Simulation summary

r²SCAN + Landauer transport run on Cu at the Σ3 (112)[1-10] coherent twin boundary in bcc W, substituting for W, 8.13 solute atoms per nm² (remark: this method missed its lab check on pure metals' clean boundaries; the functionals differ widely on the added resistance; may not be converged) finished: specific resistance added to the clean boundary's = 0.23 fΩ m², specific resistance = 1.23 fΩ m², mean electron reflection probability = 50.7 %, Landauer conductance per area = 0.4136 ×10¹⁵ S/m²
LAK + Landauer transport run on Ru-doped Σ9 (114)[1-10] symmetric tilt grain boundary in fcc Cu, substituting for Cu, 3.69 solute atoms per nm² (remark: the same calculation in r2SCAN missed its lab check on pure metals' clean boundaries; a lower structure may exist; may not be converged) finished: specific resistance added to the clean boundary's = 0.271 fΩ m², specific resistance = 0.394 fΩ m², mean electron reflection probability = 30.8 %, Landauer conductance per area = 0.7824 ×10¹⁵ S/m²
LAK + Landauer transport run on Ti-substituted Σ5 (210)[001] STGB (Al site) of CsCl-type RuAl, 0.84 solute atoms per nm² (remark: the same calculation in r2SCAN missed its lab check on pure metals' clean boundaries; the solute hardly binds there; the solute's site lies off the boundary plane; may not be converged) finished: specific resistance added to the clean boundary's = 0.050 fΩ m², specific resistance = 2.00 fΩ m², mean electron reflection probability = 72.6 %, Landauer conductance per area = 0.3637 ×10¹⁵ S/m²
r²SCAN + Landauer transport run on P solute at the fcc Ir Σ7 (321)[-111] STGB, substituting for Ir, 1.21 solute atoms per nm² (remark: this method missed its lab check on pure metals' clean boundaries; may not be converged) finished: specific resistance added to the clean boundary's = 0.015 fΩ m², specific resistance = 0.770 fΩ m², mean electron reflection probability = 60.7 %, Landauer conductance per area = 0.7877 ×10¹⁵ S/m²
PBEsol + Landauer transport run on substitutional Co on the Sc sublattice at the Σ11 (113)[1-10] symmetric tilt boundary in L12 Al3Sc, 0.9 solute atoms per nm² (remark: the same calculation in r2SCAN missed its lab check on pure metals' clean boundaries; the functionals differ widely on the added resistance; what a magnetic solute adds depends strongly on the functional; the functionals differ on the solute's moment; may not be converged; its magnetic state is unsure) finished: specific resistance added to the clean boundary's = 0 fΩ m², specific resistance = 1.71 fΩ m², mean electron reflection probability = 49.6 %, Landauer conductance per area = 0.2899 ×10¹⁵ S/m²
r²SCAN + Landauer transport run on Ti substituting for Al at the Σ7 (321)[-111] symmetric tilt grain boundary in CsCl-type NiAl, 3.26 solute atoms per nm² (remark: this method missed its lab check on pure metals' clean boundaries; may not be converged) finished: specific resistance added to the clean boundary's = 0.337 fΩ m², specific resistance = 1.08 fΩ m², mean electron reflection probability = 52.9 %, Landauer conductance per area = 0.4921 ×10¹⁵ S/m²
LAK + Landauer transport run on P at the Σ11 (113)[1-10] symmetric tilt grain boundary in bcc Mo, substituting for Mo, 3.04 solute atoms per nm² (remark: the same calculation in r2SCAN missed its lab check on pure metals' clean boundaries; may not be converged) finished: specific resistance added to the clean boundary's = 0.288 fΩ m², specific resistance = 1.20 fΩ m², mean electron reflection probability = 58.5 %, Landauer conductance per area = 0.4882 ×10¹⁵ S/m²
r²SCAN + Landauer transport run on Cu at the Σ = 19 (331)[1-10] symmetric tilt boundary in face-centered cubic Al, interstitial, 5.75 solute atoms per nm² (remark: this method missed its lab check on pure metals' clean boundaries; may not be converged) finished: specific resistance added to the clean boundary's = 0.088 fΩ m², specific resistance = 0.461 fΩ m², mean electron reflection probability = 38.7 %, Landauer conductance per area = 0.8401 ×10¹⁵ S/m²
r²SCAN + Landauer transport run on Sn at the (20-21)[1-210] symmetric tilt grain boundary in hcp Ru, substituting for Ru, 4.18 solute atoms per nm² (remark: this method missed its lab check on pure metals' clean boundaries; may not be converged) finished: specific resistance added to the clean boundary's = 0.318 fΩ m², specific resistance = 0.784 fΩ m², mean electron reflection probability = 54.1 %, Landauer conductance per area = 0.6896 ×10¹⁵ S/m²
LAK + Landauer transport run on W-doped Σ9 (114)[1-10] symmetric tilt grain boundary in fcc Rh, substituting for Rh, 3.26 solute atoms per nm² (remark: the same calculation in r2SCAN missed its lab check on pure metals' clean boundaries; may not be converged) finished: specific resistance added to the clean boundary's = 0.103 fΩ m², specific resistance = 0.502 fΩ m², mean electron reflection probability = 54.5 %, Landauer conductance per area = 1.086 ×10¹⁵ S/m²
r²SCAN + Landauer transport run on substitutional W (Si site) at the (101) twin boundary of NiSi in the MnP structure, 1.98 solute atoms per nm² (remark: this method missed its lab check on pure metals' clean boundaries; a lower structure may exist; may not be converged) finished: specific resistance added to the clean boundary's = 0.81 fΩ m², specific resistance = 2.49 fΩ m², mean electron reflection probability = 60.8 %, Landauer conductance per area = 0.2447 ×10¹⁵ S/m²
r²SCAN + Landauer transport run on Mn on the Si sublattice at the (113) twin in C54 TiSi2, 1.4 solute atoms per nm², with a the shortest axis and c the longest (remark: this method missed its lab check on pure metals' clean boundaries; the solute changed the boundary's structure; may not be converged) finished: specific resistance added to the clean boundary's = 0.32 fΩ m², specific resistance = 1.99 fΩ m², mean electron reflection probability = 54.5 %, Landauer conductance per area = 0.2735 ×10¹⁵ S/m²